At the HSE06 level, the (010) BaCaSn surface [Pnma] (7.9 Å film) shows an electron affinity of 2.92 eV.
At the MACE-MPA-0 (machine-learned potential) level, Ni$_{7}$RuSi$_{12}$ [C222] (remark: doubtful: the cell and its end members may not have kept one structure) shows an energy of mixing from Ru2Si3 and Ni2Si3 in the P-4c2 structure of 6.731 meV/atom.
At the r2SCAN+rVV10 level, Ti$_{2}$Rh$_{4}$Ni$_{2}$B [I4/mmm] shows a formation energy of -0.66 eV/atom.
According to r2SCAN+rVV10, a 2D sheet of YGaI$_{4}$ [C2/m] (1 layer) has a hole mass (harmonic mean over directions) of 0.625 m_e.
At the PBEsol level, the point defect $\mathrm{Ca_{Np}}$ in NpAl$_{3}$ [Pm$\bar{3}$m] (1 in 8) (remark: not the ground state) shows a density of states within about 0.4 eV of the Fermi level of 1.486 states/eV per atom, a spin polarisation near the Fermi level of 63.76 %, a net spin moment of the cell of 27.68 μB and a largest spin moment on one atom of 3.376 μB.
At the HSE06@PBE level, the neutral point defect $\mathrm{He_{i}}$ in GeO$_{2}$ [I$\bar{4}$2d] (24-atom cell) shows a calculated widest gap near the Fermi level of 5.819 eV and a calculated gap between filled and empty levels of 5.819 eV. In the lab, undoped GeO2 (rutile, P42/mnm) shows a band gap of 4.68 eV.
According to r2SCAN, the point defect $\mathrm{Cd_{Cu}}$ in CuAl$_{2}$Se$_{3}$I [Cm] (25% Cd) has a lattice constant a of 13.19 Å, a lattice constant b of 4.010 Å, a lattice constant c of 7.052 Å, a mean distance from the doped site to its 4 nearest neighbours of 2.693 Å and a change in volume per atom of 3.443 %.
According to r2SCAN+rVV10, the point defect $\mathrm{Cl_{F}}$ (next to 1 Co) in BiCo$_{2}$F$_{9}$ [P321] (1 in 27) (remark: not the ground state) has a net spin moment of the cell of 24 μB and a largest spin moment on one atom of 3.190 μB.
At the PBEsol level, the neutral point defect $\mathrm{V_{Hf}}$ in HfTiIr$_{4}$Zn$_{2}$ [P4/mmm] (32-atom cell) shows a density of states within about 0.4 eV of the Fermi level of 0.335 states/eV per atom.
According to HISS, the (11$\bar{2}$0) Ca$_{2}$MgS$_{3}$ surface [P$\bar{3}$m1] (9.7 Å film) has a calculated band gap of 3.45 eV.
According to PBEsol, the (001) ZrTi$_{4}$ surface [I4/m] (8.3 Å film) has a density of states within about 0.2 eV of the Fermi level of 1.935 states/eV per atom.
According to PBEsol, Rh$_{6}$Al$_{6}$SiGe$_{2}$ [R$\bar{3}$] has a bulk modulus of 173 GPa.
At the MGGAC level, Ta$_{4}$AlC$_{3}$ MAX phase shows a density of states within about 0.4 eV of the Fermi level of 0.307 states/eV per atom.
At the PBEsol level, the (010) Cu$_{2}$ZnSiS$_{3}$Se surface [Cm] (14.8 Å film) shows a calculated smallest direct gap of 1.455 eV.
At the TPSS level, the neutral point defect $\mathrm{V_{Ag}}$ (3-fold site) in Ag$_{5}$Pb$_{2}$O$_{6}$ [P$\bar{3}$1m] (26-atom cell, from the pure elements) (remark: doubtful: it includes the strain energy of another functional's geometry) shows a formation energy of 0.40 eV.
At the r2SCAN+SOC level, Cd substituting for Al in PtPdAgAl [P4mm] (1 in 8) shows a density of states within about 0.4 eV of the Fermi level of 0.259 states/eV per atom.